Simulation summary

Formula  Symmetry  System  Method  Result
NaLi6Sc  R-3m  Ga substituting for Li (next to 4 Li, 1 Na and 3 Sc), 1 in 24  DFT (r2SCAN)  D(E) averaged from about 0.4 eV below to about 0.4 eV above EF 0.650 states/eV per atom
ScGe2SbTe5  P3m1  neutral Sb vacancy, 36-site supercell  rVV10  mean radial displacement of the defect's first coordination shell (positive outward) -0.093 Å; largest displacement of a host atom 0.206 Å
rock-salt lead telluride  -  Hg substitutional on Pb, 1-in-16 replacement  DFT (r2SCAN)  length of lattice vector a 6.514 Å; mean dopant–neighbour distance over the 6 closest atoms 3.185 Å; volume change per atom -1.042 %
Ti2S3Se  P3m1  -  r2SCAN+D3(BJ)  D(E) averaged from about 0.4 eV below to about 0.4 eV above EF 0.166 states/eV per atom
Cs2Se  Pnma  (001) surface, 5.3 Å film  CHGNet 0.3.0 (machine-learned potential)  surface energy σ 0.0 J m-2
niobium nitride (NbN)  -  slab cut parallel to the (10-10) plane, ~10 Å thick, outermost Nb replaced by Hf  DFT (r2SCAN)  workfunction 4.0 eV
TlNaF2  R-3m  (11-20) surface, 3.5 Å film  HSE06@PBE  electron affinity 1.6 eV
CoAg2Cu  Ama2  (100) surface, 6.5 Å film  DFT (PBEsol)  D(E) averaged from about 0.2 eV below to about 0.2 eV above EF 1.066 states/eV per atom; spin polarization near the Fermi level -57.65 %; largest on-site spin moment 1.648 μB